Computed values

hybrid DFT (HSE06) predicts that the K_Ga defect in gallium nitride (total spin moment of 1 μB in the +1 charge state and 2 μB in the 0 charge state) (remark: the spin is unsure; may be a broken-symmetry spin state; such values missed their lab check) has a full width at half maximum of the emission band at 0 K for electron capture at charge +1 of 0.29 eV.